At the mBJ level, MgHg4S5 (I-4m2) shows a hole effective mass (harmonic mean over directions) of 0.408 m₀.